B2 RhTi (Pm-3m): theory against experiment

### Lattice constant a
| source | value | notes |
|---|---|---|
| DFT (r2SCAN) | 3.091 Å | calculated |
| DFT (PBEsol) | 3.071 Å | calculated |
| DFT (PBE) | 3.109 Å | calculated |
| lab | 3.126 Å | CsCl type, 1273 K, X-ray diffraction |